First-principles data

(110) tetragonal Ga₄GeSb₂Te surface in No. 121, top layer half a layer of Sb, then Ga, from the bulk band edges; r2SCAN+rVV10; ionization energy 5.05 eV
tetragonal Ag₄SiO₄ in No. 86, interstitial Si (Siᵢ); r2SCAN with HSE06 band edges (remark: further charges may be stable); number of unpaired electrons in the +4 charge state 0.00; number of unpaired electrons in the +3 charge state 1; number of unpaired electrons in the +2 charge state 0.00; number of unpaired electrons in the 0 charge state 0.00
Pt₀.₆₁₉Ti₀.₃₈₁Se₂ in No. 164, random-alloy phase; hybrid DFT (HSE06); calculated bandgap energy 0.94 eV
(100) tetragonal Y₅AlTe₄ surface in No. 87, top layer YTe, then YAl and, on the other side, top layer Te, then Y; r2SCAN+rVV10; mean specific surface energy 0.84 J m⁻²; directionally averaged mean tensile surface stress f 0.8 N/m